First-principles data

We ran HSE06 ΔSCF on r2SCAN geometries on the H$_\text{i}$–H$_\text{i}$ complex in cuprite (Cu$_2$O) (charge 0, atom: Cu with 2 O at 1.84 to 1.85 Å, 3.2 Å from the defect) (remark: such values missed their lab check, which had only other elements) and found that its Cu 2p core-level binding energy shift from the defect-free crystal is -0.12 eV.